[LAK on r2SCAN geometries] amorphous InGaZnO4, O atom (bonded to 2 In and 1 Ga; 3.17 Å from the defect) at an O vacancy holding one H (charge -1; as H on metal; the missing O was bonded to 2 In and 1 Ga; nearest metals In at 1.9 Å, In at 2.5 Å, Ga at 3.1 Å, Ga at 3.7 Å and Ga at 3.8 Å) (remark: such values missed their lab check; a learned potential made the glass; it may ionize in a larger cell; metals trap two of the electrons, and in HSE06 such forms are almost never as stable as charge +1): ¹⁷O quadrupolar coupling constant C_Q = 3.97 MHz